crystal, symmetry, method, result
ordered Ge0.5Si0.5C, "R3m, No. 160", DFT (r2SCAN), "lowest zone-centre optic mode frequency (negative when imaginary) 176.9 cm-1; κl,avg (300 K) 195.3 W m-1 K-1; phonon thermal conductivity perpendicular to the c-axis at 300 K 223.2 W m-1 K-1; phonon thermal conductivity along the c-axis at 300 K 139.6 W m-1 K-1; average κL at 300 K (isotopically pure) 256.0 W m-1 K-1"
Sc2AlSiGe, "Imm2, No. 44", PET-OMat-S (machine-learned potential), lowest zone-centre optic mode frequency (negative when imaginary) 83.72 cm-1
AlPS4, "I-4, No. 82", DFT (LDA), lowest zone-centre optic mode frequency (negative when imaginary) 109.9 cm-1
K2TaSCl5, "I4mm, No. 107", DFT-PBEsol, lowest zone-centre optic mode frequency (negative when imaginary) -42.76 cm-1; mean electronic dielectric constant ε∞ 3.500; zero-frequency electronic refractive index (directional average) 1.871; birefringence n∥ − n⊥ relative to the optic axis 0.071